## Na2SrTa2Te7 [#139]
SevenNet-l3i5 (machine-learned potential) results
enthalpy of formation: -0.47 eV atom⁻¹

## NiCu3Al4 [#123]
DFT (PBEsol) results
enthalpy of formation: -0.32 eV atom⁻¹

## ScVSn2 [#31], ferromagnetic configuration
DFT (PBE) results
remark: doubtful: it includes the strain energy of another functional's geometry
enthalpy of formation: -0.10 eV atom⁻¹

## ordered Cd0.5Zn0.5Te [#156]
r2SCAN meta-GGA results
enthalpy of formation: -0.54 eV atom⁻¹

## NiCdO4 [Imma]
DFT-LDA results
enthalpy of formation: -0.71 eV atom⁻¹

## scandium tantalate [#7]
TPSS results
remark: doubtful: it includes the strain energy of another functional's geometry
enthalpy of formation: -3.20 eV atom⁻¹

## Mg2PbP2 [#115]
DFT (PBE) results
enthalpy of formation: -0.27 eV atom⁻¹

## HfWO5 [#31]
r2SCAN meta-GGA results
remark: doubtful: it includes the strain energy of another functional's geometry
enthalpy of formation: -2.86 eV atom⁻¹

## CoPd3GeSi3 [#6]
DFT-LDA results
enthalpy of formation: -0.56 eV atom⁻¹

## HfVN2 [P4/mmm], spins ferromagnetic
DFT-LDA results
remark: doubtful: it includes the strain energy of another functional's geometry
enthalpy of formation: -1.65 eV atom⁻¹

## Sc2FeBiO6 [R3]
DFT (PBE) results
enthalpy of formation: -2.30 eV atom⁻¹

## K3TaO8 [#121]
r2SCAN meta-GGA results
enthalpy of formation: -1.60 eV atom⁻¹

## Co6PtNi [#187]
r2SCAN meta-GGA results
remark: doubtful: it includes the strain energy of another functional's geometry
enthalpy of formation: -0.06 eV atom⁻¹

## Mn3AgZn2 [#65]
DFT (PBE) results
remark: doubtful: it includes the strain energy of another functional's geometry
enthalpy of formation: 0.19 eV atom⁻¹

## RuCoBr6 [#162]
DFT-LDA results
remark: doubtful: it includes the strain energy of another functional's geometry
enthalpy of formation: -0.65 eV atom⁻¹

## ordered Ti0.25Zr0.5Hf0.25Si [#25]
MACE-MPA-0 (machine-learned potential) results
enthalpy of formation: -0.53 eV atom⁻¹

## Ru3Cu [Pmm2]
r2SCAN meta-GGA results
enthalpy of formation: 0.24 eV atom⁻¹

## ordered AlSb0.25P0.75 [#215]
PET-OMAD-S (machine-learned potential) results
enthalpy of formation: -0.41 eV atom⁻¹

## TiW3 [#40]
DFT (PBE) results
enthalpy of formation: 0.05 eV atom⁻¹

## RuIrGa2 [#123]
PET-OMat-S (machine-learned potential) results
enthalpy of formation: -0.36 eV atom⁻¹

## ordered AlSb0.75P0.25 [#215]
DFT (PBEsol) results
enthalpy of formation: -0.18 eV atom⁻¹

## Bi2RuTiO6 [#146]
DFT (PBEsol) results
enthalpy of formation: -1.61 eV atom⁻¹

## TiSi3C4 [P3m1]
DFT (PBEsol) results
enthalpy of formation: -0.17 eV atom⁻¹

## TaNbN2 [P4/mmm]
PET-MAD-S 1.6 (machine-learned potential) results
enthalpy of formation: -1.06 eV atom⁻¹